OH-terminated α-cristobalite SiO₂(101) with 4.9 single Si-OH groups per nm², band of the Si-O stretch of OH bonded to Si (mixed with the bend of OH bonded to Si; motion of the slab's own bonds; 3 modes per cell) at the reacting site before the step O-H* + SiPh(OMe)3 → O-SiPh(OMe)2* + MeOH, supercell cross-section 1.6 nm²
functional: PBEsol
remark: not checked against measurements
out-of-plane IR intensity per cell: 220 km/mol

β-Si3N4(0001) with 6.0 NH2 and 6.0 NH per nm², band of the less bonded N-H stretch of hydrogen-bonded NH2 bonded to Si (one mode per cell) at the reacting site after the step N-H* + Hf(NMe2)4 → N-Hf(NMe2)3* + HNMe2, 1.5 nm² cell
functional: rev-vdW-DF2
remark: not checked against measurements; the product may have lower forms
out-of-plane IR intensity per cell: 16 km/mol

H/Si(110) (H-capped everywhere but the reacting site), band of the Si-H stretch of SiH bonded to three Si (2 modes per cell) at the reacting site before the step Cl* + H* → HCl(g) (at two bonded surface atoms (Ge-Cl and Ge-H)), supercell cross-section 1.3 nm²
functional: PBEsol
remark: not checked against measurements
out-of-plane IR intensity per cell: 8.6 km/mol